{"compound": "Cu₃Cd₂O₅", "space_group": "Cmmm", "method": "r2SCAN", "maximum atomic magnetic moment μ_max [Bohr magnetons]": 0.51, "magnetisation μ_0M [T]": 0.00, "energy of the lowest non-ferromagnetic order relative to the ferromagnetic state [meV per magnetic atom]": -84}
{"compound": "ZrCuSiAs-type LaZnAsO", "method": "r2SCAN+rVV10", "magnetic moment [μB per atom]": 0.00}
{"compound": "double perovskite Sr₂CeIrO₆", "method": "r2SCANh", "formation enthalpy [eV atom⁻¹]": -2.64}
{"compound": "cubic ruthenium tetroxide", "system": "molybdenum incorporated on the ruthenium sublattice (MoRu)", "method": "the study of a defect (r2SCAN+rVV10, against HSE06's band edges)", "defect formation energy at mid-gap under the most favorable growth conditions [eV]": 1.36}
{"compound": "U3Fe4Ge4", "space_group": "Immm", "method": "r2SCAN", "formation enthalpy [eV atom⁻¹]": -0.29}
{"compound": "LaMg10Pd2", "space_group": "Fmmm", "method": "r2SCAN", "calculated density [g/cm3]": 3.47, "E_hull (compound itself excluded from the hull) [meV atom⁻¹]": 39, "E_coh per atom [eV atom⁻¹]": 2.52, "N(E_F) [per eV per atom]": 0.49}
{"compound": "Ag₃In₂", "space_group": "P3̄m1", "method": "r2SCAN", "formation enthalpy [eV atom⁻¹]": 0.05}
{"compound": "gadolinium pyrosilicate", "space_group": "P1̄", "method": "r2SCAN", "lowest optical phonon frequency at Γ [1/cm]": 43}
{"compound": "Cr₃Ni₁₂Zn", "space_group": "P4/mmm", "method": "r2SCAN", "formation enthalpy [eV atom⁻¹]": 0.00}
{"compound": "barium trimolybdate", "space_group": "P2₁/c", "system": "titanium incorporated on the molybdenum sublattice (TiMo)", "method": "r2SCAN, against HSE06's band edges", "donor transition level below the conduction band minimum [eV]": 1.54, "acceptor level position above E_v [eV]": 2.32, "depth of the defect's deepest level from the nearer band edge [eV]": 1.54}
{"compound": "Fe₅Co₆Ge", "space_group": "Immm", "method": "r2SCAN", "magnetic moment [μB per atom]": 2.12}
{"compound": "CdGeBi₂", "space_group": "I4̄2d", "method": "r2SCAN+rVV10", "magnetic moment [μB per atom]": 0.00}
{"compound": "Y₂ThN", "space_group": "Immm", "method": "r2SCAN+rVV10", "calculated density [g/cm3]": 7.23, "E_hull (compound itself excluded from the hull) [meV atom⁻¹]": 179, "E_coh per atom [eV atom⁻¹]": 5.80, "N(E_F) [per eV per atom]": 0.97}
{"compound": "BaAg₂Zn₃", "space_group": "P6/mmm", "method": "r2SCAN", "calculated density [g/cm3]": 7.22, "E_hull (compound itself excluded from the hull) [meV atom⁻¹]": 70, "E_coh per atom [eV atom⁻¹]": 2.20, "N(E_F) [per eV per atom]": 0.48}
{"compound": "ScW7Mo24", "space_group": "Fm-3m", "method": "r2SCAN", "average volume per atom [Å³ per atom]": 15.8}
{"compound": "CaPbTeO₆", "space_group": "P312", "method": "HSE06", "calculated direct band gap [eV]": 3.59}
{"compound": "Pd3Te8", "space_group": "R-3", "system": "(01-12) surface", "method": "r2SCAN", "surface energy γ [J m-2]": 0.32}
{"compound": "thorium disilicide", "space_group": "I4₁/amd", "system": "(110) face", "method": "r2SCAN", "surface energy γ [J m-2]": 0.97}
{"compound": "Mn6AlGe", "space_group": "C2/m", "method": "r2SCAN", "calculated energy gap [eV]": 0.00}
{"compound": "In₂₈Ga₃SbO₄₈", "space_group": "P1̄", "system": "(111̄) face", "method": "r2SCAN", "surface energy γ [J m-2]": 0.93}
{"compound": "Sr₅O₄", "space_group": "I4/m", "system": "(001) face", "method": "r2SCAN", "surface energy γ [J m-2]": 0.41}
{"compound": "Ti₃NbAl₂C₂", "space_group": "P3m1", "method": "r2SCAN", "rigidity modulus [GPa]": 125, "modulus of elasticity [GPa]": 297}
{"compound": "potassium calcium iodide", "space_group": "Cmcm", "lab value": "density 3.81 g/cm³", "method": "r2SCAN", "calculated density [g/cm3]": 3.75, "E_hull (compound itself excluded from the hull) [meV atom⁻¹]": -2, "E_coh per atom [eV atom⁻¹]": 3.15}
{"compound": "Bi₃PtGe₆O₁₈", "space_group": "P1", "method": "r2SCAN", "average volume per atom [Å³ per atom]": 14.6}
{"compound": "magnesium tin nitride", "space_group": "R3̄m", "method": "r2SCAN+rVV10", "formation enthalpy [eV atom⁻¹]": -0.52}
{"compound": "Zn2Ga2O5", "space_group": "R3m", "system": "(01-12) surface", "method": "r2SCAN", "remark": "may be polar", "surface energy γ [J m-2]": 1.20}
{"compound": "MnFe", "space_group": "Pmma", "system": "(001) face, slab: large", "method": "RPBE", "remark": "relaxed again to a b axis 7% shorter than its try's", "RPBE adsorption energy of N [eV]": -1.13, "RPBE adsorption energy of O [eV]": -0.91, "ΔE_N* − ΔE_O* (RPBE) [eV]": -0.217}
{"compound": "half-Heusler YNiBi", "space_group": "F-43m", "method": "r2SCAN+rVV10", "remark": "another defect is cheaper", "minimum anti-site pair energy [eV]": 6.13}
{"compound": "scheelite calcium tungstate", "lab value": "density 6.1 g/cm³ (scheelite, single crystal)", "method": "HSE06", "calculated direct band gap [eV]": 5.83, "calculated SOC-corrected band gap [eV]": 5.79, "calculated density [g/cm3]": 6.05, "E_hull (compound itself excluded from the hull) [meV atom⁻¹]": -115}
{"compound": "ZrZn₂Ga", "space_group": "P4/mmm", "method": "r2SCAN", "minimum anti-site pair energy [eV]": 0.11}
{"compound": "CsMo₆Te₇", "space_group": "R3̄", "method": "r2SCAN+rVV10", "rigidity modulus [GPa]": 13, "modulus of elasticity [GPa]": 34}
{"compound": "γ-Nb₄N₃", "space_group": "I4/mmm", "method": "LDA", "formation enthalpy [eV atom⁻¹]": -1.34}